Computed values

- AlMe2Cl adsorbed on bare β-Ga2O3(010), coverage 0.73 per nm², reacted: split into AlCH3Cl (on Ga and O) and CH3 (on Ga), 1 Al-C bond opened: HSE06-D3//r²SCAN+rVV10 (remark: not checked against measurements; counts from the monomer, though the vapour can be largely dimers; the surface is metastable, as it has a lower form; other products may be lower) reaction energy for chemisorption from the gas, with reaction at the surface (negative = exothermic) -5.19 eV
- Hf(NEt2)4 adsorbed on hydroxylated monoclinic HfO2(-111), with 2.3 terminal OH and 2.3 bridging OH per nm², coverage 0.57 per nm², reacted: HfC16H41N4 (with H from the surface, on O): rev-vdW-DF2//r²SCAN+rVV10 (remark: not checked against measurements; other products may be lower) reaction energy for chemisorption from the gas, with reaction at the surface (negative = exothermic) -1.73 eV
- Hf(OiPr)4 adsorbed on dried amorphous SiO2, with strained, exposed Si and 1.4 free OH per nm², coverage 0.34 per nm², reacted: split into HfC9H21O3 (on O and Si) and C3H7O (on Si), 1 Hf-O bond opened: ωB97M-V//r²SCAN+rVV10 (remark: the same calculation in r2SCAN+rVV10 missed its lab check; one small patch, and a learned potential made the glass; counts from the monomer, though the vapour can be largely dimers; the surface is metastable, as it has a lower form; other products may be lower) reaction energy for chemisorption from the gas, with reaction at the surface (negative = exothermic) -5.23 eV
- hexafluoroacetylacetone (enol) adsorbed on Si0.5Ge0.5(100), with OH on each dimer's Si and H on its Ge, on alternate sides of the row, coverage 0.82 per nm², reacted: 1 of its O on 1 Si, 1 of its C on 1 Ge, inserted into a surface bond, and in the surface 1 Ge-Si bond opened: RPBE-D3//r²SCAN+rVV10 (remark: not checked against measurements; one random arrangement of the alloy; other products may be lower) reaction energy for chemisorption from the gas, with reaction at the surface (negative = exothermic) -0.73 eV
- atomic O adsorbed on Ge(111), with one H on each top Ge atom, coverage 0.80 per nm², reacted: OH (with H from the surface, on Ge): HSE06-D3//r²SCAN+rVV10 (remark: not checked against measurements; other products may be lower) reaction energy for chemisorption from the gas, with reaction at the surface (negative = exothermic) -5.23 eV
- BCl3 on O-precovered Ru(0001) (quarter monolayer, hcp hollows, 2×2 periodicity), coverage 0.99 per nm², reacted: split into BCl2 (on O and Ru) and Cl (on Ru), 1 B-Cl bond opened: r²SCAN+rVV10 (remark: not checked against measurements; other products may be lower) reaction energy for chemisorption from the gas, with reaction at the surface (negative = exothermic) -2.85 eV
- SiCl4 adsorbate on hydroxylated monoclinic ZrO2(-111) with surface densities of 2.3 nm⁻² terminal OH, 2.3 nm⁻² bridging OH and 2.3 nm⁻² H2O, coverage 0.75 per nm², reacted: split into SiCl3 (on O) and Cl (on Zr), 1 Si-Cl bond opened: ωB97M-V//r²SCAN+rVV10 (remark: not checked against measurements; other products may be lower) reaction energy for chemisorption from the gas, with reaction at the surface (negative = exothermic) -2.46 eV
- adsorbed GeH2 on bare Cu(111), coverage 1.14 per nm², reacted: split into Ge (on Cu) and 2 × H (on Cu), 2 Ge-H bonds opened: vdW-DF2 (remark: the same calculation in r2SCAN+rVV10 missed its lab check; other products may be lower) reaction energy for chemisorption from the gas, with reaction at the surface (negative = exothermic) -1.73 eV
- H2S adsorbed on bare bixbyite-structured Y2O3(111), coverage 0.52 per nm², reacted: split into SH (on Y) and H (on O), 1 S-H bond opened: r²SCAN+rVV10 (remark: not checked against measurements; other products may be lower) reaction energy for chemisorption from the gas, with reaction at the surface (negative = exothermic) -2.72 eV
- HCl on bare alpha-Al2O3(0001), coverage 0.73 per nm², reacted: split into Cl (on Al) and H (on O), 1 Cl-H bond opened: HSE06-D3//r²SCAN+rVV10 (remark: not checked against measurements) reaction energy for chemisorption from the gas, with reaction at the surface (negative = exothermic) -2.26 eV
- PH3 adsorbate on a clean TiSi2(001) substrate (C54 phase), coverage 0.64 per nm², reacted: split into PH2 (on Si and Ti) and H (on Si and Ti), 1 P-H bond opened: optB88-vdW (remark: not checked against measurements; the thin slab distorts; the surface is metastable, as it has a lower form; other products may be lower) reaction energy for chemisorption from the gas, with reaction at the surface (negative = exothermic) -1.37 eV
- H2S adsorption on GaAs(110) bearing Ga–OH and As–H terminations, one per top atom, coverage 0.74 per nm², reacted: split into SH (on Ga) and H (on O), 1 S-H bond opened: r²SCAN+rVV10 (remark: not checked against measurements; the surface is metastable, as it has a lower form; other products may be lower) reaction energy for chemisorption from the gas, with reaction at the surface (negative = exothermic) -0.65 eV
- AlMe2Cl adsorbed on fluorinated wurtzite ZnO(0001), with 5.6 bridging F per nm², coverage 0.92 per nm², reacted: split into AlC2H6 (on F and Zn) and Cl (on Zn), 1 Al-Cl bond opened: HSE06-D3//r²SCAN+rVV10 (remark: not checked against measurements; the slab has an unscreened polarization field; counts from the monomer, though the vapour can be largely dimers; other products may be lower) reaction energy for chemisorption from the gas, with reaction at the surface (negative = exothermic) -3.60 eV
- Ta(NMe2)5 adsorbed on TiN(111), with a full layer of O in the places of the next N, and H on one O in three, coverage 0.62 per nm², reacted: TaC10H31N5 (with H from the surface, unbound): rev-vdW-DF2 (remark: not checked against measurements; an idealized termination; other products may be lower) reaction energy for chemisorption from the gas, with reaction at the surface (negative = exothermic) -1.16 eV
- H2S/NiSi(010), clean surface, Pnma setting (b shortest), coverage 0.89 per nm², reacted: split into SH (on Si) and H (on Si), 1 S-H bond opened: RPBE (remark: not checked against measurements; the thin slab distorts; the surface is metastable, as it has a lower form; other products may be lower) reaction energy for chemisorption from the gas, with reaction at the surface (negative = exothermic) -1.36 eV
- GaMe3 adsorbed on bare rutile SnO2(110), coverage 0.78 per nm², reacted: split into GaC2H6 (on O) and CH3 (on O), 1 Ga-C bond opened: rev-vdW-DF2//r²SCAN+rVV10 (remark: not checked against measurements; electrons probably enter the slab's conduction band, so it's sensitive to the cell and method; depends on the slab's thickness; other products may be lower) reaction energy for chemisorption from the gas, with reaction at the surface (negative = exothermic) -3.42 eV